{"formula": "hcp lanthanum metal", "case": "[11-20] axis strained uniaxially by +2.4%", "xc": "DFT (LDA)", "electronic density of states near the Fermi level (within about 0.2 eV) [states/eV per atom]": 1.700, "average band velocity magnitude at EF [10⁵ m/s]": 3.892, "stress along the uniaxial loading direction (positive for tension) [GPa]": 0.839}
{"formula": "zinc-blende mercury(II) selenide", "sg": "F-43m", "case": "+1.2% (111) biaxial strain", "xc": "DFT-PBE", "lowest optical-branch frequency at the BZ center (negative for an imaginary mode) [cm⁻¹]": 104.7}